DFT results

Task: estimate the DFT (PBEsol) result for MnFe6 (C2/m).
Answer: net magnetization 1.97 μB/atom

Task: estimate the revPBE result for NbSi2C3 (P3m1, trigonal).
Answer: N(E) within ~0.4 eV of EF 0.367 states/eV per atom

Q: What does RPBE give for a (010) slab of ordered W0.5Mo0.5Si2 (~8 Å slab cut parallel to {001} of the tetragonal parent structure, with As occupying the outermost Si sites) (remark: doubtful)?
A: The WF is 4.67 eV.

Q: What does DFT (PBEsol) give for CsLiS (P63/mmc)?
A: The volume is 26.9 Å³/atom.

Q: What does PW91 give for a (010)-oriented surface of TiNbSi4 (P21/m, monoclinic) (thickness t = 7.1 Å)?
A: The N(E) within ~0.2 eV of EF is 0.421 states/eV per atom.

Task: estimate the DFT (PBEsol) result for a neutral Mo-on-Ti antisite in TiMo3N4 (P63/mmc) (32-atom cell).
Answer: N(E) within ~0.4 eV of EF 0.453 states/eV per atom

Task: estimate the DFT-LDA result for MgGa2GeN4 (I-4, tetragonal).
Answer: calculated max. energy gap near EF 1.995 eV and calculated energy separation between the highest filled and lowest empty states 1.995 eV

Q: What does DFT (PBEsol) give for neutral v_Si (site 5 of 5) in ordered Si2.5Ge0.5C2 (Cm, monoclinic) (30-atom simulation cell)?
A: The N(E) within ~0.4 eV of EF is 0.019 states/eV per atom.

Task: estimate the DFT (PBE) result for C_P in ordered GaP0.25As0.5Sb0.25 (P3m1, trigonal) (site fraction 1/4) (remark: doubtful: it includes the strain energy of another functional's geometry).
Answer: energy of substitution 2.64 eV

Q: What does rev-vdW-DF2 give for Ti6C5N (C2/m, monoclinic)?
A: The N(E) within ~0.4 eV of EF is 0.195 states/eV per atom.

Q: What does r2SCAN meta-GGA give for neutral v_Sc in ordered Sc0.5Al0.5N (P4/mmm, tetragonal) (32-atom simulation cell) (remark: doubtful: the moment doesn't fit the electron count, so bands are partly filled on this k-mesh)?
A: The total spin moment ms of the cell is 0.750 Bohr magnetons and the largest local magnetic moment (spin contribution) is 0.271 Bohr magnetons.

Q: What does DFT-LDA give for a (11-20)-oriented surface of GeSi2 (P3m1, trigonal) (H-capped slab of thickness 5.9 Å)?
A: The calculated minimum direct energy gap is 1.496 eV.

Task: estimate the PBE0@PBE result for HgInGaSe4 (C2, monoclinic).
Answer: calculated band-gap energy 2.29 eV

Task: estimate the DFT (PBEsol) result for a (100)-oriented surface of gamma''-NbNi3 (I4/mmm, tetragonal) (thickness t = 5.4 Å).
Answer: WF 4.56 eV

Q: What does HSE06@PBE give for a sheet of Sb4SeTe5?
A: The IP is 5.01 eV.

Q: What does DFT (PBEsol) give for a (100)-oriented surface of α-cristobalite SiO2 (thickness t = 10.1 Å)?
A: The surface energy γ is 2.04 J/m^2.
Measurements on SiO2 (amorphous) find a mean surface energy of 0.26 J/m² (296 K, total surface energy (enthalpy), heat of solution).